DFT results

SiH3SiH2 on the (110) surface of molybdenum precovered with 1.7 (CH3)3CN species per nm², simulation cell of 1.75 nm² in the surface plane
functional: rev-vdW-DF2
remark: this method missed its lab check on clean surfaces; the clean surface's cell may differ in width
change in adsorbate binding energy from the clean surface (positive = weakened, negative = strengthened): -0.14 eV

amorphous SiO2 surface with an OH density of 4.1 nm⁻², reaction O-[C4H12NSi]* + Hf(MeCp)2Me2 → O-Hf(MeCp)2Me* + [C4H12NSi]Me (Hf(MeCp)2Me2 = dimethylbis(methylcyclopentadienyl)hafnium) at a full inhibitor layer of bis(dimethylamino)dimethylsilane (bound by SiMe2(NMe2)2 + H* → SiC4H12N* + C2H7N; 2.1 per nm²), less one molecule per cell,, lateral cell area: 1.45 nm²
functional: rev-vdW-DF2//r2SCAN+rVV10
remark: not checked against measurements; a higher saddle may lie on the way; from a constrained structure, not a true saddle; one patch of a glass that a learned potential made; the reference layer relaxed to a lower form; the slab has a lower form; the true top may be higher
transition-state energy referenced to the reactants at infinite separation: 2.00 eV
activation barrier from the adsorbed state: 2.80 eV